First-principles data

At the PBEsol ΔSCF on r2SCAN+rVV10 geometries level, a Cl atom (bonded to Mo) of intact adsorbed MoO2Cl2 on hydroxylated monoclinic HfO2(-111), with 2.3 terminal OH and 2.3 bridging OH per nm² (coverage 0.76 per nm²) (remark: its lab check passed, but had no case like this) shows an EB(Cl 2p3/2) (adsorbate-free surface E_vac = 0, calibrated to one experimental line) of 204.07 eV.
According to HSE06, V_{Si}-Se_{Si} in diamond cubic Si (Fd-3m, no. 227) (charge +1, spin 1/2, about Cs symmetry, nucleus: Si with 4 Si at 2.35 to 2.36 Å, 3.83 Å from the atom with the most spin, mean of 2 alike) has a Voronoi spin population of the atom of 0.037 electrons, a local s-channel spin population (PAW-sphere projection) of 0.003 electrons, a local p-channel spin population (PAW-sphere projection) of 0.014 electrons and an integrated d spin density inside the atomic PAW sphere of 0.001 electrons.
According to r2SCAN, an O atom (bonded to 1 In, 1 Ga and 1 Zn; 3.46 Å from the defect) at interstitial H (charge -1; as H on metal; nearest metals In at 2.0 Å, In at 2.0 Å, In at 2.5 Å, In at 3.0 Å and Zn at 3.1 Å) in amorphous In-Ga-Zn oxide (In:Ga:Zn = 10:1:1) (remark: such values missed their lab check; a learned potential made the glass; usually not the lowest form at this charge) has a ¹⁷O NMR quadrupolar coupling parameter C_Q of 5.58 MHz and an EFG tensor asymmetry of 0.26.
At the r2SCAN-D4//ωB97X-D3(BJ) level, the gas-phase electron-impact dissociative ionization InHBr2 + e⁻ → H⁺ + InBr2 + 2e⁻ (remark: not checked against measurements) shows a thermochemical reaction threshold ΔE(0 K) of 16.26 eV.
At the HSE06 on r2SCAN geometries level, an H atom (of a hydroxyl; nearest O at 0.967 and 2.35 Å; its O has Ga at 2.00 Å (which has 3 O), Ga at 2.03 Å (5 O)) at interstitial H (charge -1; as a hydroxyl; nearest metals Ga at 2.5 Å, Ga at 2.5 Å, Zn at 2.6 Å, Zn at 2.7 Å and Ga at 3.1 Å) in amorphous Ga-Zn oxide (Ga:Zn = 2:1) (remark: such values missed their lab check, which had only other elements; a learned potential made the glass; metals trap two of the electrons, and in HSE06 such forms are almost never as stable as charge +1; includes a lasting rearrangement of the glass) shows a quadrupolar coupling C_Q(²H) of 0.298 MHz and an EFG tensor asymmetry of 0.04.
According to scalar-relativistic r2SCAN, an isolated neutral Ca–Fe atom pair (lowest-energy electronic solution found) has a ΔE from the lowest to the next-lowest electronic configuration found at R = 1.8 Å of 0.45 eV, a ΔE from the lowest to the next-lowest electronic configuration found at R = 2 Å of 0.12 eV and a ΔE from the lowest to the next-lowest electronic configuration found at R = 2.2 Å of 0.14 eV.
At the PBE0-D3(BJ)/SMD//B3LYP-D4 level, the aqueous oxidation of the Si-Si bond of SiH2(OH)-SiH2PH2 (a cluster model of phosphorus-doped silicon) by peracetic acid (1 M etchant, +3 explicit H2O, multi-step oxidation) (remark: this method missed its lab check) shows a Gibbs free energy of association of the separated reactants into the reactant complex at 25 °C of 13.7 kJ/mol, a free energy ΔG of the reaction intermediate referenced to infinitely separated reactants (adduct, 25 °C) of 70.7 kJ/mol, a Gibbs energy at 25 °C of the 2nd TS (forming bond Si–O, breaking bonds Si–Si and O–O) minus that of the separated reactants of 73.8 kJ/mol and a Gibbs energy ΔG of the post-reactive complex relative to the reactants at infinite separation (25 °C) of -500.3 kJ/mol.
According to r2SCAN, an In atom (bonded to 6 O; 3.99 Å from the defect) at an O vacancy (charge +2; the missing O was bonded to 1 In, 2 Ga and 1 Zn; nearest metals Zn at 2.0 Å, In at 2.1 Å, Ga at 2.2 Å, Ga at 2.3 Å and In at 3.7 Å) in In-Ga-Zn oxide (amorphous, 3:1:2 metal atomic ratio) (remark: such values missed their lab check, which had only other elements; a learned potential made the glass; includes a lasting rearrangement of the glass) has a ¹¹⁵In nuclear quadrupole coupling constant (C_Q) of -151 MHz and an EFG tensor asymmetry of 0.43.
According to transition-state theory on rev-vdW-DF2//r2SCAN+rVV10, the reaction SiPh(OMe)3 → SiPh(OMe)2* + OMe* (SiPh(OMe)3 = trimethoxy(phenyl)silane) on bare Cu(111) slab (1.48 nm² slab cell, gas phase at 10 Pa) (remark: this method missed its lab check on sticking probabilities) has a log10 of the surface reaction rate constant relative to the adsorbed state, k in s⁻¹, T = 250 °C of 1.7.
According to rev-vdW-DF2, the reaction RuO(OH)* + H* → RuO* + H2O* on Al-terminated RuAl(100) (remark: this method puts whole depositions too far uphill) has a reaction energy with each species adsorbed separately of 1.01 eV.
At the ωB97M-V//ωB97X-D3(BJ) level, the gas-phase electron-impact dissociative ionization e + OCH2CF3 → CF3CHO⁺ + H + 2e (parent molecule: 2,2,2-trifluoroethoxyl radical) (remark: not checked against measurements) shows a thermochemical reaction threshold ΔE(0 K) of 12.07 eV.
According to transition-state theory on ωB97M-V//r2SCAN+rVV10, the reaction O-H* + Mo(MeCp)(CO)2(NO) → O-Mo(CO)2(NO)* + MeCpH (Mo(MeCp)(CO)2(NO) = dicarbonyl(methylcyclopentadienyl)(nitrosyl)molybdenum) at a full inhibitor layer of (dimethylamino)trimethylsilane (bound by SiMe3(NMe2) + H* → SiC3H9* + C2H7N; 2.7 per nm²) on amorphous Al2O3 with 7.2 OH per nm² (1.11 nm² cell, gas at 10 Pa) (remark: not checked against measurements; from a constrained structure, not a true saddle; one patch of a glass that a learned potential made; the slab has a lower form; with estimated vibrations) has an Arrhenius activation energy at 250 °C, relative to the adsorbed state of 2.47 eV, a log10 of the surface reaction rate constant relative to the adsorbed state, k in s⁻¹, T = 250 °C of -12.1, a log10 of the backward rate constant (s⁻¹) at 250 °C of 11.3 and a log10 of the reactive sticking coefficient at 250 °C of -22.8.